DFT results

compound, symmetry, case, theory, remark, defect formation energy at mid-gap [eV]
Ca2Ta2O7 (calcium tantalum oxide), "C2/m, #12", "O monovacancy, Wyckoff position 4i (0.43, 0, 0.71), at the chemical potential limit that most favours the defect", r²SCAN with HSE06 band edges, -, 1.12
Ba2MgGa2P4 (barium magnesium gallium phosphide), "C2/m, #12", "La incorporated on the Ba sublattice, in the growth limit that most favours this defect", r²SCAN with HSE06 band edges, -, 0.64
In2SnO5, Cmcm, "Mg on In's site, in the growth that favours it most", r²SCAN with HSE06 band edges, -, 1.37
α-AsBiO4, -, "O monovacancy, 4e (0.36, 0.6, 0.03), under optimal growth conditions for forming this defect", r²SCAN with HSE06 band edges, -, 0.72
N2OZr2, "P1, #1", "C incorporated on the O sublattice, 1a site, fractional coordinates 0.29, 0.3, 0.82, growth limit where the defect forms most readily", r²SCAN with HSE06 band edges, further charges may be stable, 3.51
O9Se2V2, "P21/c, #14", "Li interstitial defect, in the growth limit that most favours this defect", r²SCAN+rVV10 with HSE06 band edges, further charges may be stable, -0.66
perovskite F3KMg, "Pm-3m, #221", "Ba incorporated on the K sublattice, in the growth limit that most favours this defect", r²SCAN with HSE06 band edges, further charges may be stable, -2.19
CdZn3Se4 (cadmium zinc selenide), "P-4m2, #115", "Al incorporated on the Zn sublattice, 2f position, fractional coordinates 0.5, 0.5, 0.26, optimal growth conditions for forming this defect", r²SCAN+rVV10 with HSE06 band edges, -, -0.29